DFT results

With DFT-PBEsol, we obtain for Zr₂HfN [Immm, No. 71] (remark: without LO-TO splitting) a highest zone-center phonon frequency of 569 cm⁻¹. With DFT (LDA), we obtain for gamma-GaSe (uniaxial [11̄00] strain of -2%) a lowest optical phonon at the zone centre (negative if imaginary) of 56.13 cm⁻¹. With optB88-vdW, we obtain for CuInTeS [Cc, No. 9] (remark: doubtful: it includes the strain energy of another functional's geometry) a formation energy of -0.4 eV per atom. With PET-OMat-S (machine-learned potential), we obtain for Co₂FeAl [P4/mmm, No. 123] a volume of 12 Å³ per atom.